Calculated properties

When a surface Ti atom (bonded to 5 N and H, and to C of the adsorbate; 0.1 Å below the adsorbate-free surface's top heavy atom) beside intact adsorbed (benzene)(1,3-cyclohexadiene)ruthenium on bare TiN(100) (coverage 0.86 per nm²) is calculated with PBEsol ΔSCF on r2SCAN+rVV10 geometries (remark: its lab check passed, but had no case like this; partly dissociated, with a bond stretched by over 18%), the Ti 2p3/2 binding energy shift relative to the substrate peak is 0.17 eV. We ran RPBE ΔSCF on r2SCAN+rVV10 geometries on a surface Ti atom (bonded to H and 8 Si, and to C and Al of the adsorbate; 0.1 Å above the adsorbate-free surface's top heavy atom) beside intact adsorbed AlEt3 on clean C54 TiSi2(001) surface (at a coverage of 0.64/nm²) (remark: its lab check passed, but had no case like this; the thin slab distorts; the surface is metastable, as it has a lower form) and found that its Ti 2p3/2 binding energy shift relative to the substrate peak is 0.65 eV.